Computed values

When the point defect Pt<sub>i</sub> in zinc blende GaAs (F-43m) (charge +1, spin 1/2, about C1 symmetry, nucleus: Pt with 3 As at 2.36 to 2.62 Å and 3 Ga at 2.43 to 2.73 Å, part of the defect, 2.36 Å from the atom with the most spin) is calculated with DD-PBE0 on HSE06 geometries (remark: transition-metal guests' couplings missed their lab check; the orbital term is left out, and may be large), the b(¹⁹⁵Pt) (A<sub>∥</sub> = a<sub>iso</sub> + 2b) is -63.6 MHz.